{"formula": "pristine Pd(111)", "case": "ordered monolayer of the amine C8H19N (R-NH2 → RNH2*, R = octyl), 3.81 molecules/nm², 1 per cell", "xc": "BEEF-vdW on rev-vdW-DF2 geometries", "remark": "not checked against measurements; r2SCAN+rVV10's magnetism here may be an artefact", "SAM formation energy per molecule vs the unfunctionalized surface and gas-phase precursor (negative if exothermic) [eV]": -1.00, "substrate work function before coating [eV]": 5.47}
{"formula": "H-passivated Si(110) surface with one H per top-layer Si", "case": "ordered monolayer of the alkene C14H28 (Si-H* + R-CH=CH2 → Si-CH2CH2R*, R = dodecyl)", "xc": "rev-vdW-DF2", "remark": "this kind of calculation missed its lab check", "energetically most favourable coverage on a per-molecule basis, of 3.19 and 4.79 [molecules/nm²]": 4.79}
{"formula": "AlN", "case": "V_N–Ca_Al center, charge +1, spin 1/2, about Cs symmetry, nucleus: N with 4 Al at 1.82 to 1.90 Å, 1.82 Å from the atom with the most spin, mean of 2 alike", "xc": "DD-PBE0 on HSE06 geometries", "¹⁴N isotropic hyperfine coupling constant [MHz]": 6.45, "¹⁴N dipolar HFCC A_dip (A∥ = A_iso + 2A_dip) [MHz]": 1.67, "C_Q(¹⁴N) [MHz]": 0.17, "N↑ − N↓ in the atom's Voronoi cell [electrons]": 0.033}
{"formula": "gaseous AlEtCl", "case": "name: chloro(ethyl)aluminium", "xc": "binary-encounter-Bethe (BEB) theory on G0W0 levels//ωB97X-D3(BJ)", "remark": "not checked against measurements", "total electron impact ionisation cross-section at 8 eV [Å²]": 0.00453, "total electron impact ionisation cross-section at 10 eV [Å²]": 0.336, "total electron impact ionisation cross-section at 12 eV [Å²]": 0.815, "total electron impact ionisation cross-section at 15 eV [Å²]": 2.54, "total electron impact ionisation cross-section at 20 eV [Å²]": 5.78, "total electron impact ionisation cross-section at 30 eV [Å²]": 9.92}
{"formula": "SiO2 on Si(110)", "case": "Si dangling bond (backed by three Si, a centre of the Pb family) with N in place of the Si near the interface, Si side of interface 2, d = 0.8 Å", "xc": "r2SCAN", "remark": "one site in one model; shallow levels aren't counted", "charge state of lowest formation energy over the whole Si band gap [e]": 0.00}
{"formula": "HfZrO4", "sg": "Pc", "case": "Si on Hf's site next to a vacancy of O, on the O site with 2 Hf + 1 Zr neighbours at a mean 2.11 Å, net spin 1 μB at charge -1 and 0 μB at charge -2", "xc": "r2SCAN", "remark": "it has rearranged away from the named sites; the host also self-traps holes; such values missed their lab check", "luminescence band width at 0 K for capture of a hole by the defect with charge -2 [eV]": 0.47}
{"formula": "aqueous-phase hydrolysis of the Zn-S linkage by H3O⁺ in the Zn(OH)(H2O)2-SH cluster representing ZnS", "case": "3 additional explicit water molecules, 1 M etchant, hydrolysis", "xc": "ωB97M-V/C-PCM//B3LYP-D4", "remark": "this method missed its lab check; the change with temperature is unreliable; the metal has fewer neighbors than in many solids, so may react far more easily than its film; the metal may hold too few waters; ωB97M-V's barriers on metals are below measured ones", "log10(k_Eyring/s⁻¹) per bond at 80 °C with 1 mol/L etchant": 4.4, "log10(k_Eyring/s⁻¹) per bond at 160 °C with 1 mol/L etchant": 6.0}
{"formula": "Pd in place of one Al atom 2.3 Å below the Al-terminated θ-CuAl2(001) surface", "xc": "BEEF-vdW on rescaled rev-vdW-DF2 geometries", "remark": "the same calculation in rev-vdW-DF2 missed its lab check on pure metals", "E_f(Pd_Al) with respect to solid Pd and Al [eV]": -0.80, "segregation energy E_seg with respect to the same type of site at a depth of 4.7 Å (negative if this site is favoured) [eV]": 0.01}